Simulation summary

* NiCo2Ir (space group #11): PET-OMat-S (machine-learned potential) bulk modulus 202 GPa